DFT results

* a Ge vacancy near the interface of SiO2 on Si0.75Ge0.25(001) strained to Si, 6.1 Å into the Si0.75Ge0.25 from interface 2, at a site bonded to 1 Ge + 3 Si: HSE06 hybrid DFT (remark: one site in one model; one charge is only metastable; a nearby site is lower; a lower state of another sort isn't counted; this method missed its lab check) transition level above valence band of Si0.75Ge0.25 (+1/0) -0.01 eV, transition level below conduction band of Si0.75Ge0.25 (+1/0) 0.93 eV, transition level above valence band of amorphous SiO2 (+1/0) 4.40 eV, transition level below conduction band of amorphous SiO2 (+1/0) 3.08 eV